First-principles data

optB88-vdW//rev-vdW-DF2 run on the reaction CH3CH2I* → CH2CH2I* + H* on Mo(110) precovered with 1.1 PhMe per nm², 1.75 nm² cell (remark: the same calculation in rev-vdW-DF2 missed its lab check on clean surfaces' barriers; an adsorbed state may be short-lived; the path may rise further; only an estimate, as no saddle converged; further bonds break past the saddle; the top lies below the separated reactants or products) finished: reverse barrier height, Eb,rev, from products at infinite separation on the surface = -0.05 eV
optB88-vdW//rev-vdW-DF2 run on dissociation of adsorbed HCOOH into adsorbed CHOH and O on CH2CHCHCH2-precovered Ru(0001) (2.0 CH2CHCHCH2 per nm²), 1.02 nm² cell (remark: the same calculation in rev-vdW-DF2 missed its lab check on clean surfaces' barriers; an adsorbed state may be short-lived) finished: reverse barrier height, Eb,rev, from products at infinite separation on the surface = 1.12 eV
r²SCAN+rVV10//rev-vdW-DF2 run on elementary step CH3CH2I* → CH2CH2I* + H* on I-covered Rh(111) with 5.0 preadsorbed I atoms per nm², 1.01 nm² cell (remark: the same calculation in rev-vdW-DF2 missed its lab check on clean surfaces' barriers; an adsorbed state may be short-lived; the slab's lower magnetic state isn't used) finished: reverse barrier height, Eb,rev, from products at infinite separation on the surface = 0.53 eV
r²SCAN+rVV10//rev-vdW-DF2 run on splitting of Ir(CO)* into Ir* and CO* on Al/Ir-terminated IrAl(110) precovered by 6.8 Al(CH3) per square nanometre, 1.02 nm² cell (remark: the same calculation in rev-vdW-DF2 missed its lab check on clean surfaces' barriers; the layer rearranges into a higher form than its reference, and a lower one may exist; the barrier may be too high, as the path starts above the reactants' lowest state) finished: reverse barrier height, Eb,rev, from products at infinite separation on the surface = 0.84 eV